Simulation summary

SiC (space group P63mc, hexagonal), substitutional Se on the Si site at the (4,1) stacking fault on the (0001) plane, polytype 4H, Zhdanov sequence running towards the Si face, q = 0, referenced to its cubic (k) site in the bulk; HSE06 on r²SCAN geometries (VASP) (remark: not checked against measurements; a lower structure may be missing); site energy (0.3 Å from the fault's middle towards the cation face, in cubic stacking) 0.052 eV; site energy (2.2 Å from the fault's middle towards the anion face, in cubic stacking) 0.092 eV; site energy (4.7 Å from the fault's middle towards the anion face, in cubic stacking) -0.014 eV
Ge (space group Fd-3m, cubic), bismuth replacing germanium at the intrinsic stacking fault on the (111) plane, charge state +1, relative to its bulk site; HSE06 on r²SCAN geometries (VASP) (remark: not checked against measurements); site energy (0.4 Å from the fault's middle, in hexagonal stacking) -0.067 eV; site energy (2.9 Å from the fault's middle, in hexagonal stacking) -0.049 eV
Al (space group Fm-3m, cubic), calcium replacing aluminum at the intrinsic stacking fault on the (111) plane, ΔE = E(site) − E(bulk site); PBEsol on rescaled r²SCAN geometries (VASP) (remark: not checked against measurements); site energy (1.2 Å from the fault's middle, in hexagonal stacking) -0.210 eV; site energy (3.5 Å from the fault's middle, in cubic stacking) -0.125 eV
GaSb (space group F-43m, cubic), substitutional Be on the Ga sublattice at an anti-phase boundary on (110), charge state -1, relative to its bulk site; r²SCAN (VASP) (remark: not checked against measurements); site energy (1.0 Å from the fault's middle, beside 1 Ga and 3 Sb) 0.196 eV; site energy (3.3 Å from the fault's middle, beside 4 Sb) -0.014 eV; site energy (5.4 Å from the fault's middle, beside 4 Sb) 0.000 eV
GaP (space group F-43m), Be on Ga's site at the antiphase boundary on (110), after sliding sideways from the ideal structure, charge -1, relative to its site in the bulk; r²SCAN (VASP) (remark: not checked against measurements); site energy (0.9 Å from the fault's middle, beside 3 P and 1 Ga) 0.302 eV; site energy (2.9 Å from the fault's middle, beside 4 P) 0.021 eV; site energy (4.9 Å from the fault's middle, beside 4 P) -0.006 eV; site energy (6.8 Å from the fault's middle, beside 4 P) 0.023 eV
GaAs (space group F-43m, cubic), Zn substituting for Ga at the (111) coherent twin boundary, rotational twin, -1 charge state, energy zero at its bulk site on the lower-energy side of the polar interface; r²SCAN (VASP) (remark: not checked against measurements; uncertain by about 0.005 eV from the potential step across the fault); site energy (1.2 Å from the fault's middle towards the anion face, in hexagonal stacking) 0.004 eV; site energy (2.0 Å from the fault's middle towards the cation face, in cubic stacking) 0.013 eV; site energy (4.5 Å from the fault's middle towards the anion face, in cubic stacking) -0.001 eV; site energy (5.3 Å from the fault's middle towards the cation face, in cubic stacking) 0.002 eV
Si (space group Fd-3m, cubic), Ni in an interstitial site at the coherent twin boundary with (111) twin plane, charge state 0, relative to its most stable bulk site; HSE06 on r²SCAN geometries (VASP) (remark: not checked against measurements); site energy (0.0 Å from the fault's middle, beside 2 Si) -0.271 eV
InAs (space group F-43m, cubic), beryllium replacing indium at the intrinsic stacking fault on the (111) plane, charge state -1, relative to its bulk site on the lower-energy side of the polar fault; HSE06 on r²SCAN geometries (VASP) (remark: not checked against measurements; uncertain by about 0.005 eV from the potential step across the fault); site energy (0.4 Å from the fault's middle towards the cation face, in hexagonal stacking) 0.050 eV; site energy (3.1 Å from the fault's middle towards the anion face, in hexagonal stacking) 0.035 eV; site energy (4.0 Å from the fault's middle towards the cation face, in cubic stacking) 0.031 eV
InSb (space group F-43m, cubic), titanium replacing indium at the intrinsic stacking fault on the (111) plane, charge state +1, relative to its bulk site on the lower-energy side of the polar fault; PBEsol on rescaled r²SCAN geometries (VASP) (remark: not checked against measurements; uncertain by about 0.005 eV from the potential step across the fault); site energy (0.5 Å from the fault's middle towards the cation face, in hexagonal stacking) -0.095 eV; site energy (3.3 Å from the fault's middle towards the anion face, in hexagonal stacking) -0.070 eV
InP (space group F-43m, cubic), antimony replacing phosphorus at the intrinsic stacking fault on the (111) plane, charge state 0, relative to its bulk site; HSE06 on r²SCAN geometries (VASP) (remark: not checked against measurements); site energy (0.4 Å from the fault's middle towards the anion face, in hexagonal stacking) -0.002 eV; site energy (3.0 Å from the fault's middle towards the cation face, in hexagonal stacking) -0.002 eV
Au (space group Fm-3m, cubic), silver replacing gold at the intrinsic stacking fault on the (111) plane, ΔE = E(site) − E(bulk site); PBEsol on rescaled r²SCAN geometries (VASP) (remark: not checked against measurements); site energy (1.2 Å from the fault's middle, in hexagonal stacking) 0.004 eV; site energy (3.6 Å from the fault's middle, in cubic stacking) 0.002 eV
AlSb (space group F-43m, cubic), silicon replacing aluminum at the intrinsic stacking fault on the (111) plane, charge state +1, relative to its bulk site on the lower-energy side of the polar fault; PBEsol on rescaled r²SCAN geometries (VASP) (remark: not checked against measurements; uncertain by about 0.005 eV from the potential step across the fault); site energy (0.5 Å from the fault's middle towards the cation face, in hexagonal stacking) 0.009 eV; site energy (3.1 Å from the fault's middle towards the anion face, in hexagonal stacking) 0.013 eV; site energy (4.0 Å from the fault's middle towards the cation face, in cubic stacking) 0.001 eV